Calculated properties

## gaseous IrCl(OH), name: chloro(hydroxo)iridium
G0W0@ωB97X-D3(BJ)//ωB97X-D3(BJ) results
remark: not checked against measurements
binding energy of occupied level 1, counted from the highest, with levels of like energy grouped: 9.5 eV
binding energy of occupied level 2, counted from the highest, with levels of like energy grouped: 10.1 eV
binding energy of occupied level 3, counted from the highest, with levels of like energy grouped: 10.3 eV
binding energy of occupied level 4, counted from the highest, with levels of like energy grouped: 10.4 eV
binding energy of occupied level 5, counted from the highest, with levels of like energy grouped: 10.7 eV
binding energy of occupied level 6, counted from the highest, with levels of like energy grouped: 11.7 eV

## gaseous Pt(CO)2, name: dicarbonylplatinum
G0W0@ωB97X-D3(BJ)//ωB97X-D3(BJ) results
remark: not checked against measurements
binding energy of occupied level 1, counted from the highest, with levels of like energy grouped: 8.8 eV
binding energy of occupied level 2, counted from the highest, with levels of like energy grouped: 8.9 eV
binding energy of occupied level 3, counted from the highest, with levels of like energy grouped: 10.2 eV
binding energy of occupied level 4, counted from the highest, with levels of like energy grouped: 15.1 eV
binding energy of occupied level 5, counted from the highest, with levels of like energy grouped: 16.7 eV
binding energy of occupied level 6, counted from the highest, with levels of like energy grouped: 17.8 eV

## gaseous La(NCO)3, name: tris(isocyanato)lanthanum
G0W0@ωB97X-D3(BJ)//ωB97X-D3(BJ) results
remark: not checked against measurements
binding energy of occupied level 1, counted from the highest, with levels of like energy grouped: 10.8 eV
binding energy of occupied level 2, counted from the highest, with levels of like energy grouped: 11.0 eV
binding energy of occupied level 3, counted from the highest, with levels of like energy grouped: 14.7 eV
binding energy of occupied level 4, counted from the highest, with levels of like energy grouped: 15.4 eV
binding energy of occupied level 5, counted from the highest, with levels of like energy grouped: 15.5 eV
binding energy of occupied level 6, counted from the highest, with levels of like energy grouped: 17.2 eV

## gaseous Mg(SiMe3)2, name: bis(trimethylsilyl)magnesium
G0W0@ωB97X-D3(BJ)//ωB97X-D3(BJ) results
binding energy of occupied level 1, counted from the highest, with levels of like energy grouped: 7.5 eV

## gaseous Mg(NMe2)2, name: bis(dimethylamido)magnesium
G0W0@ωB97X-D3(BJ)//ωB97X-D3(BJ) results
binding energy of occupied level 1, counted from the highest, with levels of like energy grouped: 7.8 eV

## gaseous Nb(SH), name: (sulfanyl)niobium
G0W0@ωB97X-D3(BJ)//ωB97X-D3(BJ) results
remark: not checked against measurements
binding energy of occupied level 1, counted from the highest, with levels of like energy grouped: 7.1 eV
binding energy of occupied level 2, counted from the highest, with levels of like energy grouped: 7.3 eV
binding energy of occupied level 3, counted from the highest, with levels of like energy grouped: 9.5 eV
binding energy of occupied level 4, counted from the highest, with levels of like energy grouped: 10.1 eV
binding energy of occupied level 5, counted from the highest, with levels of like energy grouped: 10.4 eV
binding energy of occupied level 6, counted from the highest, with levels of like energy grouped: 13.3 eV

## gaseous ZrCl4(NHMe2), name: tetrachloro(dimethylamine)zirconium
G0W0@ωB97X-D3(BJ)//ωB97X-D3(BJ) results
remark: not checked against measurements
binding energy of occupied level 1, counted from the highest, with levels of like energy grouped: 11.1 eV
binding energy of occupied level 2, counted from the highest, with levels of like energy grouped: 11.2 eV
binding energy of occupied level 3, counted from the highest, with levels of like energy grouped: 11.6 eV
binding energy of occupied level 4, counted from the highest, with levels of like energy grouped: 12.1 eV
binding energy of occupied level 5, counted from the highest, with levels of like energy grouped: 12.4 eV
binding energy of occupied level 6, counted from the highest, with levels of like energy grouped: 12.9 eV

## gaseous BiMe, name: methylbismuth
G0W0@ωB97X-D3(BJ)//ωB97X-D3(BJ) results
remark: not checked against measurements
binding energy of occupied level 1, counted from the highest, with levels of like energy grouped: 8.0 eV
binding energy of occupied level 2, counted from the highest, with levels of like energy grouped: 9.7 eV
binding energy of occupied level 3, counted from the highest, with levels of like energy grouped: 10.1 eV
binding energy of occupied level 4, counted from the highest, with levels of like energy grouped: 14.2 eV
binding energy of occupied level 5, counted from the highest, with levels of like energy grouped: 16.5 eV
binding energy of occupied level 6, counted from the highest, with levels of like energy grouped: 18.4 eV

## gaseous BH2(NHMe), name: (methylamino)borane
G0W0@ωB97X-D3(BJ)//ωB97X-D3(BJ) results
binding energy of occupied level 1, counted from the highest, with levels of like energy grouped: 10.5 eV
binding energy of occupied level 2, counted from the highest, with levels of like energy grouped: 12.0 eV
binding energy of occupied level 3, counted from the highest, with levels of like energy grouped: 13.6 eV
binding energy of occupied level 4, counted from the highest, with levels of like energy grouped: 14.5 eV
binding energy of occupied level 5, counted from the highest, with levels of like energy grouped: 15.4 eV
binding energy of occupied level 6, counted from the highest, with levels of like energy grouped: 16.3 eV

## gaseous BCl2(hmds), name: (bis(trimethylsilyl)amino)dichloroborane
G0W0@ωB97X-D3(BJ)//ωB97X-D3(BJ) results
binding energy of occupied level 1, counted from the highest, with levels of like energy grouped: 9.7 eV
binding energy of occupied level 2, counted from the highest, with levels of like energy grouped: 11.0 eV
binding energy of occupied level 3, counted from the highest, with levels of like energy grouped: 11.1 eV
binding energy of occupied level 4, counted from the highest, with levels of like energy grouped: 11.5 eV
binding energy of occupied level 5, counted from the highest, with levels of like energy grouped: 11.8 eV
binding energy of occupied level 6, counted from the highest, with levels of like energy grouped: 11.9 eV

## gaseous Cu(MeCp)2, name: bis(methylcyclopentadienyl)copper
G0W0@ωB97X-D3(BJ)//ωB97X-D3(BJ) results
remark: not checked against measurements
binding energy of occupied level 1, counted from the highest, with levels of like energy grouped: 7.0 eV
binding energy of occupied level 2, counted from the highest, with levels of like energy grouped: 7.3 eV
binding energy of occupied level 3, counted from the highest, with levels of like energy grouped: 7.8 eV
binding energy of occupied level 4, counted from the highest, with levels of like energy grouped: 8.3 eV
binding energy of occupied level 5, counted from the highest, with levels of like energy grouped: 8.3 eV
binding energy of occupied level 6, counted from the highest, with levels of like energy grouped: 8.6 eV

## gaseous ReO3, name: rhenium trioxide
G0W0@ωB97X-D3(BJ)//ωB97X-D3(BJ) results
remark: not checked against measurements
binding energy of occupied level 1, counted from the highest, with levels of like energy grouped: 11.1 eV
binding energy of occupied level 2, counted from the highest, with levels of like energy grouped: 12.6 eV
binding energy of occupied level 3, counted from the highest, with levels of like energy grouped: 12.7 eV
binding energy of occupied level 4, counted from the highest, with levels of like energy grouped: 13.1 eV
binding energy of occupied level 5, counted from the highest, with levels of like energy grouped: 15.0 eV
binding energy of occupied level 6, counted from the highest, with levels of like energy grouped: 15.1 eV

## gaseous HfCl4(CO), name: carbonyltetrachlorohafnium
G0W0@ωB97X-D3(BJ)//ωB97X-D3(BJ) results
remark: not checked against measurements
binding energy of occupied level 1, counted from the highest, with levels of like energy grouped: 11.8 eV
binding energy of occupied level 2, counted from the highest, with levels of like energy grouped: 12.0 eV
binding energy of occupied level 3, counted from the highest, with levels of like energy grouped: 12.0 eV
binding energy of occupied level 4, counted from the highest, with levels of like energy grouped: 12.6 eV
binding energy of occupied level 5, counted from the highest, with levels of like energy grouped: 13.0 eV
binding energy of occupied level 6, counted from the highest, with levels of like energy grouped: 13.3 eV

## gaseous TiCl4(SMe2), name: tetrachloro(dimethyl sulfide)titanium
G0W0@ωB97X-D3(BJ)//ωB97X-D3(BJ) results
remark: not checked against measurements
binding energy of occupied level 1, counted from the highest, with levels of like energy grouped: 10.0 eV
binding energy of occupied level 2, counted from the highest, with levels of like energy grouped: 11.0 eV
binding energy of occupied level 3, counted from the highest, with levels of like energy grouped: 11.4 eV
binding energy of occupied level 4, counted from the highest, with levels of like energy grouped: 12.3 eV
binding energy of occupied level 5, counted from the highest, with levels of like energy grouped: 12.5 eV
binding energy of occupied level 6, counted from the highest, with levels of like energy grouped: 12.8 eV

## gaseous SiF2(OiPr), name: difluoro(isopropoxo)silicon
G0W0@ωB97X-D3(BJ)//ωB97X-D3(BJ) results
remark: not checked against measurements
binding energy of occupied level 1, counted from the highest, with levels of like energy grouped: 9.5 eV
binding energy of occupied level 2, counted from the highest, with levels of like energy grouped: 11.7 eV
binding energy of occupied level 3, counted from the highest, with levels of like energy grouped: 12.1 eV
binding energy of occupied level 4, counted from the highest, with levels of like energy grouped: 12.3 eV
binding energy of occupied level 5, counted from the highest, with levels of like energy grouped: 13.4 eV
binding energy of occupied level 6, counted from the highest, with levels of like energy grouped: 13.9 eV

## gaseous SiF3(NMe2), name: (dimethylamino)trifluorosilane
G0W0@ωB97X-D3(BJ)//ωB97X-D3(BJ) results
binding energy of occupied level 1, counted from the highest, with levels of like energy grouped: 9.9 eV
binding energy of occupied level 2, counted from the highest, with levels of like energy grouped: 13.6 eV
binding energy of occupied level 3, counted from the highest, with levels of like energy grouped: 13.9 eV
binding energy of occupied level 4, counted from the highest, with levels of like energy grouped: 14.6 eV
binding energy of occupied level 5, counted from the highest, with levels of like energy grouped: 15.4 eV
binding energy of occupied level 6, counted from the highest, with levels of like energy grouped: 15.6 eV